DFT results

[transition-state theory on rev-vdW-DF2//r²SCAN+rVV10] otherwise unpassivated InAs(110) surface, reaction Cl* + H* → HCl(g) (recombinative desorption) at two bonded surface atoms (In-Cl and As-H), 1.57 nm² surface cell (remark: r2SCAN+rVV10 missed its lab check on barriers): log10 k (k in s⁻¹) at 400 °C = 4.8, log10 k (k in s⁻¹) at 550 °C = 6.3, log10 k (k in s⁻¹) at 700 °C = 7.3
[HSE06] hexagonal La2O3 (P-3m1, trigonal), N-F pair (NO–FO), charge -1, spin 1/2, on the O site with 6 La at a mean 2.73 Å and the O site with 4 La at a mean 2.39 Å, about Cs symmetry, nucleus: La with 1 N at 2.30 Å and 6 O at 2.38 to 2.83 Å, 6.69 Å from the atom with the most spin (remark: hardly checked against measurements for such a metal; this charge is never the stable one; the defect's images may have set the spin's place; the orbital term is left out, and may be large; the isotropic part lacks core polarization): principal ¹³⁹La hyperfine coupling of smallest magnitude = 29.8 MHz, intermediate-magnitude principal value of the ¹³⁹La hyperfine tensor = 31.6 MHz, largest-magnitude principal value of the ¹³⁹La hyperfine tensor = 31.8 MHz